Computed values

Zr4Ru (I4/m), V_Zr^{0}, 25-atom host supercell by N12 → density of states within about 0.4 eV of the Fermi energy 1.113 states/eV per atom
CoCuAl5(11-20) surface (R3m), 4.2 Å thick by PBEsol → density of states within about 0.2 eV of the Fermi energy 0.563 states/eV per atom, largest on-site spin moment 1.400 Bohr magnetons
ScAlN2 (Pm), P substituting for N (site 3 of 6), 1 in 12 by optB86b-vdW (remark: doubtful: it includes the strain energy of another functional's geometry) → ΔE_sub 4.4 eV
Ni3AgSn3(0 1 0) surface (Cm), 6.1 Å thick by PBEsol → surface formation energy 1.1 J/m^2
Pt5AgZn6 (Cmmm), V_Pt^{0} (site 3 of 3), 36-atom host supercell by PBEsol → density of states within about 0.4 eV of the Fermi energy 0.229 states/eV per atom
CaY2As2(1 0 1) surface (P4/mbm), 10.5 Å thick by HISS → theoretical band gap 0.2 eV
HfS3 (P21/m), Ge substituting for S (site 3 of 3), 1 in 24 by r2SCAN+D3(BJ)-ATM → total magnetic moment per cell 2 Bohr magnetons, largest on-site spin moment 0.577 Bohr magnetons
Ga6TeSe2S3 (P3m1), Cd_Ga (site 3 of 6), 1 out of 18 by MACE-MPA-0+D3(BJ) (machine-learned potential) → ΔE_sub 0.4 eV
Sr3CaS4(1 1 0) surface (P4/mmm), 8.8 Å thick by HISS → theoretical minimum direct energy gap 4.042 eV
La3In2Ge, (10-10) thin film, ~9 Å thick, indexed on the ordered crystal's axes, outermost In replaced by Mg by r²SCAN → WF 3.2 eV
Mg3Pb4S7 (R-3m), V_S^{0} (site 4 of 4), 42-atom host supercell by PBEsol → density of states within about 0.4 eV of the Fermi energy 0.126 states/eV per atom
CaRhBi2(1 0 0) surface (P4/nmm), 6.8 Å thick by PBEsol → surface formation energy 0.8 J/m^2
LiBa2CuP2(11-20) surface (P-6m2), 10.7 Å thick by r²SCAN → surface formation energy 0.7 J/m^2
La2RuFeSi4 (Amm2) by PBEsol+DMFT → theoretical band gap 0.0 eV
Ag2TeS2Se(0 1 0) surface (Cmc21), 8.4 Å thick by PET-OMAD-S (machine-learned potential) → surface formation energy 0.1 J/m^2
Zr2NbMo3N6 (P312), Sn_Zr (site 1 of 2), 1 out of 6 by TPSS → density of states within about 0.4 eV of the Fermi energy 0.384 states/eV per atom
Sc10Sb3As5Se2 (Pm) by LDA (remark: doubtful: it includes the strain energy of another functional's geometry) → formation energy per atom -1.4 eV per atom
Cs2Al2P2S(0 1 0) surface (C2/m), 5.9 Å thick by HSE06 → ionization energy 4.1 eV
Si3Ge2Sn (Cm), Mg substituting for Sn (next to 4 Ge), 1 in 6 by HSE06 (remark: doubtful: it includes the strain energy of another functional's geometry) → ΔE_sub 1.2 eV
Pt3TeS4Se, Te_Se^{0} in a sheet, 36-atom simulation cell, with respect to the elemental phases by MACE-MPA-0 (machine-learned potential) → E_f 0.0 eV
BaRhPt2Ga4 (R-3m), Cu_Rh, 1 out of 4 by r²SCAN → density of states within about 0.4 eV of the Fermi energy 0.355 states/eV per atom
ZrPdSi (Pnma), Zn_Pd, 1 out of 8 by WC (remark: doubtful: it includes the strain energy of another functional's geometry) → ΔE_sub 1.5 eV
La5Ag2Sb (I4/mcm), V_Ag^{0}, 32-atom simulation cell, with respect to the elemental phases by PBEsol → E_f 1.1 eV
MgLa2YO (P4/mmm) by r²SCAN → unit cell dimension a 5.209 Å, lattice constant c 4.706 Å
Zr3Ti3Sn2Si (P-62m), Hf_Zr, 1 out of 9 by GAM → density of states within about 0.4 eV of the Fermi energy 0.600 states/eV per atom
Ir3RhSi4 (Pm) by LDA → density of states within about 0.4 eV of the Fermi energy 0.374 states/eV per atom
Hf3Zr3VBi2 (P31m), neutral vanadium self-interstitial, 27-atom host supercell by HSEsol (remark: doubtful: the average over energy may be far from the value at the Fermi level itself, and can even change the other way) → density of states within about 0.4 eV of the Fermi energy 0.574 states/eV per atom
Zr3TiN4 (Cmmm), V_Ti^{0}, 32-atom simulation cell, with respect to the elemental phases by r2SCAN+SOC → E_f 2.5 eV
BaSO4(0 0 1) surface (Pnma), 3.6 Å thick by r2SCAN+D3(BJ)-ATM → surface formation energy 0.5 J/m^2
U4Re7Si6 (Im-3m), V_U^{0}, 34-atom host supercell by PBEsol+SOC → density of states within about 0.4 eV of the Fermi energy 0.916 states/eV per atom
Na2AuSn3 (P63/mmc), In substituting for Na (6-fold site), 1 in 8 by HSE06 (remark: doubtful: it includes the strain energy of another functional's geometry) → ΔE_sub 1.0 eV
Ba8La (I4/mmm) by MACE-MPA-0 (machine-learned potential) → volume 59 A^3/atom